low-cristobalite SiO<sub>2</sub>(101) with 4.9 F per nm², ligand transfer F* + Si(CH3)3(OCH3) → OCH3* + SiF(CH3)3, which hands OCH3 to a top Si atom (originally bonded to 3 O and 1 F), 1.63 nm² surface cell by HSE06-D3(BJ)//r2SCAN+rVV10 (remark: not checked against measurements) → adsorption energy before reaction (negative if bound) -0.49 eV, reaction energy (from the separated reactants to the separated products) -0.29 eV, reaction energy (from the separated reactants to the adsorbed products, before desorption) -0.64 eV, desorption energy of the gaseous product 0.35 eV